Q: What does r2SCAN+SOC give for AlIrLu in P-62m, no. 189 (biaxially strained by -3.6% in the (0001) plane)?
A: The mean atomic volume is 17.9 Å³/atom.

Q: What does PET-OMAD-S (machine-learned potential) give for C4SiTa2Ti in R3m, no. 160?
A: The mean atomic volume is 10.1 Å³/atom.

Task: estimate the GGA-PBEsol result for CuPd2V in Fmmm, no. 69 (remark: doubtful: it relaxed to a cell whose proportions differ from the given one's by over 8%).
Answer: mean atomic volume 13.4 Å³/atom

Task: estimate the LDA+U result for AuCsMnTe2 in Cmme, no. 67 (parallel magnetic moments).
Answer: maximum local spin moment 4.517 μB

Task: estimate the SevenNet-0 (machine-learned potential) result for AgF2H in R-3m.
Answer: softest optical mode frequency at q = 0 (negative if unstable) 105.1 cm⁻¹

Task: estimate the GGA-PBEsol result for CdGeMn in P4/nmm, no. 129.
Answer: net spin moment 0.00 μB per atom

Q: What does HSEsol give for Pd3Se2 in R32, no. 155?
A: The softest optical mode frequency at q = 0 (negative if unstable) is 121.2 cm⁻¹.

Q: What does AK13 give for PbS8SrW2 in I-4, no. 82 (remark: doubtful)?
A: The hole effective mass (harmonic mean over directions) is 1.748 m0.

Task: estimate the GGA-PBEsol result for Al4Fe3Mn2 in P-3m1, no. 164.
Answer: N(E) within ~0.2 eV of EF 0.887 states/eV per atom, spin polarisation near the Fermi level -25.24 %, maximum local spin moment 1.699 μB, shear modulus (VRH average) 70.84 GPa, E_Hill 185.4 GPa and stiffness matrix element C11 311.2 GPa

Q: What does r2SCAN+SOC give for Ag8Pb in I4/mmm, no. 139?
A: The mean atomic volume is 18.4 Å³/atom.

Task: estimate the r2SCAN+rVV10 result for Cr4AgZnTe8 in F-43m.
Answer: net spin moment 0.82 μB per atom

Q: What does r²SCAN give for Ba3FeMn2O9 in P3m1, no. 156 (biaxially strained by +1.5% in the (0001) plane) (remark: doubtful)?
A: The E(ε) − E(0) is 4.848 meV per atom.

Task: estimate the r²SCAN result for Sn2Si5C4Ge3 in R3m (at 1 GPa).
Answer: N(E) within ~0.4 eV of EF 0.168 states/eV per atom

Q: What does PET-MAD-S 1.6 (machine-learned potential) give for As7In8N in R3, no. 146?
A: The mean atomic volume is 24.4 Å³/atom.

Q: What does PBEsol+DMFT give for MoS4Se2Ta2 in P-6m2, no. 187 ((0001) in-plane biaxial strain of +3%, no out-of-plane cell relaxation)?
A: The highest long-lived on-site d-electron moment in the paramagnetic (PM) phase is 0.070 μB, the largest instantaneous d-electron local moment is 1.777 μB and the quasiparticle mass enhancement 1/Z is 1.012.

Task: estimate the HSE result for Ge4IrPd3 in C2/m, no. 12.
Answer: mean atomic volume 16.3 Å³/atom